Simulation summary

We ran Boltzmann equation in r2SCAN, with Pt's mass set to 73 on CaPtTeO6 (P312) (temperature: 300, mass of: Pt, mass: 73.0) and found that its coherence fraction κ_C/(κ_P + κ_C) at 300 K from r2SCAN BTE calculations with one element's mass modified is 1.02 %, its 4-phonon to total scattering rate ratio τ_4ph⁻¹/τ_tot⁻¹ for heat-carrying modes with one element's mass rescaled (phonon BTE, r2SCAN, 300 K) is 4.3 %, its phonon mean free path at 50% cumulative lattice thermal conductivity at 300 K (BTE, r2SCAN, one element's mass changed) is 46.0 nm, its lattice thermal conductivity along the a axis at 300 K from the Boltzmann transport equation in r2SCAN with the atomic mass of one element changed is 18.06 W/mK, its b-axis lattice thermal conductivity at 300 K (BTE, r2SCAN) with the atomic mass of one element changed is 18.06 W/mK and its phonon thermal conductivity in the c direction at 300 K from the BTE with r2SCAN force constants and one element assigned a different mass is 5.82 W/mK.
When BeSnP2 (I-42d) (temperature: 300, mass of: P, mass: 118.7) is calculated with Boltzmann equation in r2SCAN+rVV10, with P's mass set to 118.7, the coherence fraction κ_C/(κ_P + κ_C) at 300 K from r2SCAN BTE calculations with one element's mass modified is 0.00 %, the 4-phonon to total scattering rate ratio τ_4ph⁻¹/τ_tot⁻¹ for heat-carrying modes with one element's mass rescaled (phonon BTE, r2SCAN, 300 K) is 6.0 %, the phonon mean free path at 50% cumulative lattice thermal conductivity at 300 K (BTE, r2SCAN, one element's mass changed) is 375.9 nm, the lattice thermal conductivity along the a axis at 300 K from the Boltzmann transport equation in r2SCAN with the atomic mass of one element changed is 30.47 W/mK, the b-axis lattice thermal conductivity at 300 K (BTE, r2SCAN) with the atomic mass of one element changed is 30.47 W/mK and the phonon thermal conductivity in the c direction at 300 K from the BTE with r2SCAN force constants and one element assigned a different mass is 28.85 W/mK.
When ZnRh2O4 (Fd-3m) (temperature: 300, mass of: Zn, mass: 112.4) is calculated with Boltzmann equation in r2SCAN, with Zn's mass set to 112.4, the coherence fraction κ_C/(κ_P + κ_C) at 300 K from r2SCAN BTE calculations with one element's mass modified is 1.11 %, the 4-phonon to total scattering rate ratio τ_4ph⁻¹/τ_tot⁻¹ for heat-carrying modes with one element's mass rescaled (phonon BTE, r2SCAN, 300 K) is 4.5 %, the phonon mean free path at 50% cumulative lattice thermal conductivity at 300 K (BTE, r2SCAN, one element's mass changed) is 165.4 nm, the lattice thermal conductivity along the a axis at 300 K from the Boltzmann transport equation in r2SCAN with the atomic mass of one element changed is 34.97 W/mK, the b-axis lattice thermal conductivity at 300 K (BTE, r2SCAN) with the atomic mass of one element changed is 34.97 W/mK and the phonon thermal conductivity in the c direction at 300 K from the BTE with r2SCAN force constants and one element assigned a different mass is 34.97 W/mK.
We ran Boltzmann equation in r2SCAN+rVV10, with Be's mass set to 65.4 on Zn3BeTe4 (I-42m) (temperature: 300, mass of: Be, mass: 65.4) and found that its coherence fraction κ_C/(κ_P + κ_C) at 300 K from r2SCAN BTE calculations with one element's mass modified is 0.83 %, its 4-phonon to total scattering rate ratio τ_4ph⁻¹/τ_tot⁻¹ for heat-carrying modes with one element's mass rescaled (phonon BTE, r2SCAN, 300 K) is 14.9 %, its phonon mean free path at 50% cumulative lattice thermal conductivity at 300 K (BTE, r2SCAN, one element's mass changed) is 265.4 nm, its lattice thermal conductivity along the a axis at 300 K from the Boltzmann transport equation in r2SCAN with the atomic mass of one element changed is 16.06 W/mK, its b-axis lattice thermal conductivity at 300 K (BTE, r2SCAN) with the atomic mass of one element changed is 16.06 W/mK and its phonon thermal conductivity in the c direction at 300 K from the BTE with r2SCAN force constants and one element assigned a different mass is 15.15 W/mK.
We ran Boltzmann equation in r2SCAN, with Mg's mass set to 112.4 on MgGaAlTe4 (I-4) (temperature: 300, mass of: Mg, mass: 112.4) and found that its coherence fraction κ_C/(κ_P + κ_C) at 300 K from r2SCAN BTE calculations with one element's mass modified is 1.02 %, its 4-phonon to total scattering rate ratio τ_4ph⁻¹/τ_tot⁻¹ for heat-carrying modes with one element's mass rescaled (phonon BTE, r2SCAN, 300 K) is 8.1 %, its phonon mean free path at 50% cumulative lattice thermal conductivity at 300 K (BTE, r2SCAN, one element's mass changed) is 93.5 nm, its lattice thermal conductivity along the a axis at 300 K from the Boltzmann transport equation in r2SCAN with the atomic mass of one element changed is 3.64 W/mK, its b-axis lattice thermal conductivity at 300 K (BTE, r2SCAN) with the atomic mass of one element changed is 3.64 W/mK and its phonon thermal conductivity in the c direction at 300 K from the BTE with r2SCAN force constants and one element assigned a different mass is 4.49 W/mK.
When CNAS (Ca3Al3NbSi2O14) (temperature: 300, mass of: Ca, mass: 87.6) is calculated with Boltzmann equation in r2SCAN, with Ca's mass set to 87.6, the coherence fraction κ_C/(κ_P + κ_C) at 300 K from r2SCAN BTE calculations with one element's mass modified is 41.00 %, the 4-phonon to total scattering rate ratio τ_4ph⁻¹/τ_tot⁻¹ for heat-carrying modes with one element's mass rescaled (phonon BTE, r2SCAN, 300 K) is 17.0 %, the phonon mean free path at 50% cumulative lattice thermal conductivity at 300 K (BTE, r2SCAN, one element's mass changed) is 1.6 nm, the lattice thermal conductivity along the a axis at 300 K from the Boltzmann transport equation in r2SCAN with the atomic mass of one element changed is 1.54 W/mK, the b-axis lattice thermal conductivity at 300 K (BTE, r2SCAN) with the atomic mass of one element changed is 1.54 W/mK and the phonon thermal conductivity in the c direction at 300 K from the BTE with r2SCAN force constants and one element assigned a different mass is 1.86 W/mK.
We ran Boltzmann equation in r2SCAN+rVV10, with In's mass set to 28 on InSiS3 (P-31m) (temperature: 300, mass of: In, mass: 28.0) and found that its coherence fraction κ_C/(κ_P + κ_C) at 300 K from r2SCAN BTE calculations with one element's mass modified is 3.09 %, its 4-phonon to total scattering rate ratio τ_4ph⁻¹/τ_tot⁻¹ for heat-carrying modes with one element's mass rescaled (phonon BTE, r2SCAN, 300 K) is 5.1 %, its phonon mean free path at 50% cumulative lattice thermal conductivity at 300 K (BTE, r2SCAN, one element's mass changed) is 56.1 nm, its lattice thermal conductivity along the a axis at 300 K from the Boltzmann transport equation in r2SCAN with the atomic mass of one element changed is 12.83 W/mK, its b-axis lattice thermal conductivity at 300 K (BTE, r2SCAN) with the atomic mass of one element changed is 12.83 W/mK and its phonon thermal conductivity in the c direction at 300 K from the BTE with r2SCAN force constants and one element assigned a different mass is 2.32 W/mK.
When BeSnSb2 (I-42d) (temperature: 300, mass of: Be, mass: 24.3) is calculated with Boltzmann equation in r2SCAN+rVV10, with Be's mass set to 24.3, the coherence fraction κ_C/(κ_P + κ_C) at 300 K from r2SCAN BTE calculations with one element's mass modified is 0.54 %, the 4-phonon to total scattering rate ratio τ_4ph⁻¹/τ_tot⁻¹ for heat-carrying modes with one element's mass rescaled (phonon BTE, r2SCAN, 300 K) is 9.8 %, the phonon mean free path at 50% cumulative lattice thermal conductivity at 300 K (BTE, r2SCAN, one element's mass changed) is 285.8 nm, the lattice thermal conductivity along the a axis at 300 K from the Boltzmann transport equation in r2SCAN with the atomic mass of one element changed is 19.12 W/mK, the b-axis lattice thermal conductivity at 300 K (BTE, r2SCAN) with the atomic mass of one element changed is 19.12 W/mK and the phonon thermal conductivity in the c direction at 300 K from the BTE with r2SCAN force constants and one element assigned a different mass is 16.94 W/mK.
When MgAl2GeN4 (I-42m) (temperature: 300, mass of: Ge, mass: 118.7) is calculated with Boltzmann equation in r2SCAN, with Ge's mass set to 118.7, the coherence fraction κ_C/(κ_P + κ_C) at 300 K from r2SCAN BTE calculations with one element's mass modified is 0.15 %, the 4-phonon to total scattering rate ratio τ_4ph⁻¹/τ_tot⁻¹ for heat-carrying modes with one element's mass rescaled (phonon BTE, r2SCAN, 300 K) is 1.4 %, the phonon mean free path at 50% cumulative lattice thermal conductivity at 300 K (BTE, r2SCAN, one element's mass changed) is 304.4 nm, the lattice thermal conductivity along the a axis at 300 K from the Boltzmann transport equation in r2SCAN with the atomic mass of one element changed is 79.17 W/mK, the b-axis lattice thermal conductivity at 300 K (BTE, r2SCAN) with the atomic mass of one element changed is 79.17 W/mK and the phonon thermal conductivity in the c direction at 300 K from the BTE with r2SCAN force constants and one element assigned a different mass is 73.90 W/mK.
When GaAl2P3 (Imm2) (temperature: 300, grain: 20, mass of: Ga, mass: 27.0) is calculated with Boltzmann equation in r2SCAN, with Ga's mass set to 27, the coherence fraction κ_C/(κ_P + κ_C) at 300 K from r2SCAN BTE calculations with one element's mass modified is 0.31 %, the 4-phonon to total scattering rate ratio τ_4ph⁻¹/τ_tot⁻¹ for heat-carrying modes with one element's mass rescaled (phonon BTE, r2SCAN, 300 K) is 8.4 %, the phonon mean free path at 50% cumulative lattice thermal conductivity at 300 K (BTE, r2SCAN, one element's mass changed) is 242.1 nm, the lattice thermal conductivity along the a axis at 300 K from the Boltzmann transport equation in r2SCAN with the atomic mass of one element changed is 96.77 W/mK, the b-axis lattice thermal conductivity at 300 K (BTE, r2SCAN) with the atomic mass of one element changed is 91.96 W/mK and the phonon thermal conductivity in the c direction at 300 K from the BTE with r2SCAN force constants and one element assigned a different mass is 96.30 W/mK.
When HgZn2S3 (Cc) (temperature: 300, mass of: Hg, mass: 112.4) is calculated with Boltzmann equation in r2SCAN, with Hg's mass set to 112.4, the coherence fraction κ_C/(κ_P + κ_C) at 300 K from r2SCAN BTE calculations with one element's mass modified is 5.12 %, the 4-phonon to total scattering rate ratio τ_4ph⁻¹/τ_tot⁻¹ for heat-carrying modes with one element's mass rescaled (phonon BTE, r2SCAN, 300 K) is 25.4 %, the phonon mean free path at 50% cumulative lattice thermal conductivity at 300 K (BTE, r2SCAN, one element's mass changed) is 79.2 nm, the lattice thermal conductivity along the a axis at 300 K from the Boltzmann transport equation in r2SCAN with the atomic mass of one element changed is 2.97 W/mK, the b-axis lattice thermal conductivity at 300 K (BTE, r2SCAN) with the atomic mass of one element changed is 2.63 W/mK and the phonon thermal conductivity in the c direction at 300 K from the BTE with r2SCAN force constants and one element assigned a different mass is 3.24 W/mK.
When Ca2SeBr2 (P-3m1) (temperature: 300, mass of: Ca, mass: 144.2) is calculated with Boltzmann equation in r2SCAN+rVV10, with Ca's mass set to 144.2, the coherence fraction κ_C/(κ_P + κ_C) at 300 K from r2SCAN BTE calculations with one element's mass modified is 2.15 %, the 4-phonon to total scattering rate ratio τ_4ph⁻¹/τ_tot⁻¹ for heat-carrying modes with one element's mass rescaled (phonon BTE, r2SCAN, 300 K) is 9.3 %, the phonon mean free path at 50% cumulative lattice thermal conductivity at 300 K (BTE, r2SCAN, one element's mass changed) is 33.3 nm, the lattice thermal conductivity along the a axis at 300 K from the Boltzmann transport equation in r2SCAN with the atomic mass of one element changed is 4.14 W/mK, the b-axis lattice thermal conductivity at 300 K (BTE, r2SCAN) with the atomic mass of one element changed is 4.14 W/mK and the phonon thermal conductivity in the c direction at 300 K from the BTE with r2SCAN force constants and one element assigned a different mass is 0.76 W/mK.
When calcium indium oxide (CaIn2O4) (Pnma) (temperature: 300, mass of: Ca, mass: 87.6) is calculated with Boltzmann equation in r2SCAN, with Ca's mass set to 87.6, the coherence fraction κ_C/(κ_P + κ_C) at 300 K from r2SCAN BTE calculations with one element's mass modified is 14.48 %, the 4-phonon to total scattering rate ratio τ_4ph⁻¹/τ_tot⁻¹ for heat-carrying modes with one element's mass rescaled (phonon BTE, r2SCAN, 300 K) is 19.8 %, the phonon mean free path at 50% cumulative lattice thermal conductivity at 300 K (BTE, r2SCAN, one element's mass changed) is 11.4 nm, the lattice thermal conductivity along the a axis at 300 K from the Boltzmann transport equation in r2SCAN with the atomic mass of one element changed is 2.35 W/mK, the b-axis lattice thermal conductivity at 300 K (BTE, r2SCAN) with the atomic mass of one element changed is 5.58 W/mK and the phonon thermal conductivity in the c direction at 300 K from the BTE with r2SCAN force constants and one element assigned a different mass is 2.31 W/mK.
We ran Boltzmann equation in r2SCAN+rVV10, with Li's mass set to 107.9 on chalcopyrite lithium gallium ditelluride (temperature: 300, mass of: Li, mass: 107.9) and found that its coherence fraction κ_C/(κ_P + κ_C) at 300 K from r2SCAN BTE calculations with one element's mass modified is 2.87 %, its 4-phonon to total scattering rate ratio τ_4ph⁻¹/τ_tot⁻¹ for heat-carrying modes with one element's mass rescaled (phonon BTE, r2SCAN, 300 K) is 14.2 %, its phonon mean free path at 50% cumulative lattice thermal conductivity at 300 K (BTE, r2SCAN, one element's mass changed) is 80.1 nm, its lattice thermal conductivity along the a axis at 300 K from the Boltzmann transport equation in r2SCAN with the atomic mass of one element changed is 2.51 W/mK, its b-axis lattice thermal conductivity at 300 K (BTE, r2SCAN) with the atomic mass of one element changed is 2.51 W/mK and its phonon thermal conductivity in the c direction at 300 K from the BTE with r2SCAN force constants and one element assigned a different mass is 3.03 W/mK.
We ran Boltzmann equation in r2SCAN+rVV10, with Zn's mass set to 112.4 on MgZnTeSe (R3m) (temperature: 300, mass of: Zn, mass: 112.4) and found that its coherence fraction κ_C/(κ_P + κ_C) at 300 K from r2SCAN BTE calculations with one element's mass modified is 0.58 %, its 4-phonon to total scattering rate ratio τ_4ph⁻¹/τ_tot⁻¹ for heat-carrying modes with one element's mass rescaled (phonon BTE, r2SCAN, 300 K) is 16.5 %, its phonon mean free path at 50% cumulative lattice thermal conductivity at 300 K (BTE, r2SCAN, one element's mass changed) is 88.2 nm, its lattice thermal conductivity along the a axis at 300 K from the Boltzmann transport equation in r2SCAN with the atomic mass of one element changed is 12.13 W/mK, its b-axis lattice thermal conductivity at 300 K (BTE, r2SCAN) with the atomic mass of one element changed is 12.13 W/mK and its phonon thermal conductivity in the c direction at 300 K from the BTE with r2SCAN force constants and one element assigned a different mass is 9.12 W/mK.
We ran Boltzmann equation in r2SCAN, with In's mass set to 45 on Sc4In2O9 (P-3c1) (temperature: 300, mass of: In, mass: 45.0) and found that its coherence fraction κ_C/(κ_P + κ_C) at 300 K from r2SCAN BTE calculations with one element's mass modified is 7.22 %, its 4-phonon to total scattering rate ratio τ_4ph⁻¹/τ_tot⁻¹ for heat-carrying modes with one element's mass rescaled (phonon BTE, r2SCAN, 300 K) is 4.0 %, its phonon mean free path at 50% cumulative lattice thermal conductivity at 300 K (BTE, r2SCAN, one element's mass changed) is 55.1 nm, its lattice thermal conductivity along the a axis at 300 K from the Boltzmann transport equation in r2SCAN with the atomic mass of one element changed is 13.66 W/mK, its b-axis lattice thermal conductivity at 300 K (BTE, r2SCAN) with the atomic mass of one element changed is 13.66 W/mK and its phonon thermal conductivity in the c direction at 300 K from the BTE with r2SCAN force constants and one element assigned a different mass is 14.01 W/mK.
We ran Boltzmann equation in r2SCAN, with Ga's mass set to 280 on GaGeO3 (P-31m) (temperature: 300, mass of: Ga, mass: 280.0) and found that its coherence fraction κ_C/(κ_P + κ_C) at 300 K from r2SCAN BTE calculations with one element's mass modified is 1.42 %, its 4-phonon to total scattering rate ratio τ_4ph⁻¹/τ_tot⁻¹ for heat-carrying modes with one element's mass rescaled (phonon BTE, r2SCAN, 300 K) is 4.1 %, its phonon mean free path at 50% cumulative lattice thermal conductivity at 300 K (BTE, r2SCAN, one element's mass changed) is 437.8 nm, its lattice thermal conductivity along the a axis at 300 K from the Boltzmann transport equation in r2SCAN with the atomic mass of one element changed is 23.61 W/mK, its b-axis lattice thermal conductivity at 300 K (BTE, r2SCAN) with the atomic mass of one element changed is 23.61 W/mK and its phonon thermal conductivity in the c direction at 300 K from the BTE with r2SCAN force constants and one element assigned a different mass is 16.01 W/mK.
When chalcopyrite MgSnP2 (temperature: 300, mass of: Mg, mass: 112.4) is calculated with Boltzmann equation in r2SCAN+rVV10, with Mg's mass set to 112.4, the coherence fraction κ_C/(κ_P + κ_C) at 300 K from r2SCAN BTE calculations with one element's mass modified is 0.53 %, the 4-phonon to total scattering rate ratio τ_4ph⁻¹/τ_tot⁻¹ for heat-carrying modes with one element's mass rescaled (phonon BTE, r2SCAN, 300 K) is 12.3 %, the phonon mean free path at 50% cumulative lattice thermal conductivity at 300 K (BTE, r2SCAN, one element's mass changed) is 373.9 nm, the lattice thermal conductivity along the a axis at 300 K from the Boltzmann transport equation in r2SCAN with the atomic mass of one element changed is 23.23 W/mK, the b-axis lattice thermal conductivity at 300 K (BTE, r2SCAN) with the atomic mass of one element changed is 23.23 W/mK and the phonon thermal conductivity in the c direction at 300 K from the BTE with r2SCAN force constants and one element assigned a different mass is 25.54 W/mK.
When chalcopyrite lithium indium ditelluride (I-42d) (temperature: 300, mass of: Li, mass: 23.0) is calculated with Boltzmann equation in r2SCAN, with Li's mass set to 23, the coherence fraction κ_C/(κ_P + κ_C) at 300 K from r2SCAN BTE calculations with one element's mass modified is 1.78 %, the 4-phonon to total scattering rate ratio τ_4ph⁻¹/τ_tot⁻¹ for heat-carrying modes with one element's mass rescaled (phonon BTE, r2SCAN, 300 K) is 24.3 %, the phonon mean free path at 50% cumulative lattice thermal conductivity at 300 K (BTE, r2SCAN, one element's mass changed) is 122.5 nm, the lattice thermal conductivity along the a axis at 300 K from the Boltzmann transport equation in r2SCAN with the atomic mass of one element changed is 4.03 W/mK, the b-axis lattice thermal conductivity at 300 K (BTE, r2SCAN) with the atomic mass of one element changed is 4.03 W/mK and the phonon thermal conductivity in the c direction at 300 K from the BTE with r2SCAN force constants and one element assigned a different mass is 5.72 W/mK.